Calculated properties

| formula | symmetry | theory | result |
|---|---|---|---|
| RbTi2O4F | No. 33 | HSE06 | ΔEf -3.1 eV atom⁻¹ |
| Al13O20 | C2/m | r²SCAN | atomic volume 10 A^3/atom |
| Cu2HgSiSeS3 | No. 8 | DD-r²SCANH with spin-orbit coupling | DD-r2SCANH minimum direct gap minus fundamental gap 0.00 eV |
| Cs4PtSn9 | No. 129 | r²SCAN+rVV10 | mean surface energy of the equilibrium morphology 0.17 J m-2; particle flatness (Wulff model) 1; elongation of the Wulff polyhedron 1.4 |